Calculated properties

HISS gives an O vacancy with 2 N in place of 2 O beside it near the interface of amorphous Al2O3 on monolayer MoS2 (1.5 Å into the amorphous Al2O3 from interface 1) (remark: one site in one model; a metastable level in HSE06; includes a wider rearrangement of the stack; its depth differs with its charge; the same calculation in HSE06 missed its lab check) a thermodynamic charge transition level ε(+3/+2) relative to the valence band maximum of monolayer MoS2 of 1.12 eV. HSE06+D3(BJ) predicts that an S vacancy with added 2 H near the interface of amorphous SiO2 on monolayer MoS2 (1.5 Å into the monolayer MoS2 from interface 1) (remark: one site in one model; one charge is only metastable; includes a wider rearrangement of the stack; this method missed its lab check) has a thermodynamic charge transition level ε(-1/-2) relative to the valence band maximum of monolayer MoS2 of 2.42 eV. HSE06+D3(BJ) gives Hf at the Mo site near the interface of a-HfO2 on ML MoS2 (3.0 Å into the monolayer MoS2 from interface 2, at a site bonded to 6 S) (remark: one site in one model; a broken-symmetry spin state) a thermodynamic charge transition level ε(+1/0) relative to the valence band maximum of monolayer MoS2 of 0.15 eV, a thermodynamic (+1/0) charge-state transition level below the CB minimum of single-layer MoS2 of 1.97 eV, a defect level (+1/0) above E_V of a-HfO2 of 1.06 eV, a separation between the amorphous HfO2 conduction-band edge and the +1/0 trap level, E_C − E_t of 4.49 eV, a thermodynamic charge transition level ε(0/-1) relative to the valence band maximum of monolayer MoS2 of 0.68 eV and a thermodynamic (0/-1) charge-state transition level below the CB minimum of single-layer MoS2 of 1.44 eV.